- CaSb7Te6 [Cm], middle pair: DFT (r2SCAN) closest separation of the Ca atom pair 4.513 Å